Calculated properties

Task: estimate the DFT (PBE) result for rhombohedral SnSi$_4$C$_3$Ge$_2$ (11-20) [R3m] (3.5 Å slab).
Answer: E$_{surf}$ 0.54 J/m2

Task: estimate the DFT (PBEsol) result for trigonal InGa$_2$AsSb$_2$ (11-20) [P3m1] (4.3 Å slab).
Answer: E$_{surf}$ 0.46 J/m2